According to DD-PBE0 on HSE06 geometries, a substitutional vanadium impurity at the Zr site in baddeleyite (O2Zr) (charge -1, spin 1, about C1 symmetry, nucleus: O with 3 Zr at 2.13 to 2.26 Å and 1 V at 2.19 Å, 2.19 Å from the atom with the most spin) has an isotropic ¹⁷O hyperfine coupling a of 1.93 MHz, an axial ¹⁷O hyperfine coupling b (A∥ = a + 2b) of 0.98 MHz, a quadrupole coupling eQVzz/h of ¹⁷O of -1.01 MHz and a net spin on the atom (in its Voronoi cell) of 0.014 electrons.
At the r2SCAN + one-dimensional multiphonon theory with HSE06 coupling level, a substitutional Sc impurity at the Si site (Sc(Si)) in 3C-CSi (total magnetic moment 1 μB for q = 0 and 0 μB for q = -1) (remark: from an extrapolated curve; near or past the s-wave limit, so it only shows fast capture; such values missed their lab check badly, and real capture can be far faster) shows a direct multiphonon capture cross-section at 300 K (hole capture at charge -1) of 1.4e-13 cm².
At the r2SCAN+rVV10 level, the etch step (*Si)GeH2Cl + H2O(g) → *SiH + GeH2Cl(OH)(g) (H2O breaking the last Ge-Si back bond) on Si(111):H (1 H per top Si) (simulation cell of 1.15 nm²) shows a change in the cell's outward dipole (at the transition state, from the surface before the step) of 0.38 e Å, a Hirshfeld charge of the reacting Si atom (at the transition state) of -0.08 e, a Hirshfeld charge of the reacting Ge atom (at the transition state) of 0.40 e, a Hirshfeld charge of the reacting O atom (at the transition state) of -0.16 e, a Hirshfeld charge of the reacting H atom (at the transition state) of 0.07 e and a change in the cell's outward dipole (after the step, with any gaseous product gone, from the surface before the step) of 0.18 e Å.
At the r2SCAN on HSE06 geometries level, the N–Al complex (N(C)–Al(C)) in diamond (C) (charge -1, spin 1/2, about Cs symmetry, nucleus: C with 4 C at 1.52 to 1.56 Å, 4.17 Å from the atom with the most spin, mean of 2 alike) shows a net spin on the atom (in its Voronoi cell) of 0.009 electrons.
At the r2SCAN molecular dynamics level, the recoil ejection of Cu from the surface of copper (100) (clean starting surface, added chlorine coverage 1.0 nm⁻²) (one trajectory following a 5.337 eV push of Cu directly away from the surface along its normal, 8 Cu-Cu and 1 Cu-Cl bonds holding it, 1.67 Å beneath the uppermost atom, 1.01 nm² cell at 0 K) shows a kinetic energy of the Cu along the normal (at 143.52 fs) of 0.49 eV and a kinetic energy of the Cu along the normal (at 188.17 fs) of 0.27 eV.
According to r2SCAN+rVV10, the reaction Nb-O + HF → Nb-F + H-O of one molecule with one Nb-O bond in amorphous Nb2O5 (mean over 3 typical bonds) (remark: this method missed its lab check on reaction energies; a learned potential made the glass; the search is unsure in glasses with a metal; many such bonds gave no path; at some sites the attacked bond doesn't fully break) has a reaction energy (from the free gas and the empty glass, negative if favourable) of -0.50 eV.
According to HISS, interstitial O near the SiO2/Si0.75Ge0.25(110) interface, with the Si0.75Ge0.25 strained to Si (depth of 3.3 Å in amorphous SiO2 from interface 1, 2 Si neighbor(s) in charge state 0, 2 Si neighbor(s) in charge state -2) (remark: one site in one model; its rebonding leaves an atom further out short of a bond; not converged with the cell's size; the same calculation in HSE06 missed its lab check) has an effective correlation energy U (charge -1) of 0.75 eV.
At the rev-vdW-DF2 level, the RhAl(110) slab with one H atom substituted at the Al site 4.3 Å below its Al/Rh-terminated surface (H against the vacancy wall, formation of the vacancy counted) (remark: this method missed its lab check on pure metals) shows a substitution energy (H taken from gaseous ½ H2, Al returned to solid Al) of 2.84 eV.